First-principles data

We ran r2SCAN on an O atom (bonded to 1 In, 1 Ga and 1 Zn; 2.75 Å from the defect) at interstitial H (charge -1; as H on metal; nearest metals Zn at 1.6 Å, In at 2.1 Å, Zn at 2.8 Å, In at 3.0 Å and Ga at 3.3 Å) in amorphous form of InGaZnO₄ (remark: not checked against measurements; a learned potential made the glass; usually not the lowest form at this charge; without the cell's charged background, about 0.2 eV higher per unit of positive charge; with the core hole its sign may differ) and found that its initial-state O 1s core-level binding energy shift relative to the O average in the defect-free film is -0.48 eV and its initial-state O 1s core-level binding energy shift relative to the same atom in the defect-free structure is 0.06 eV.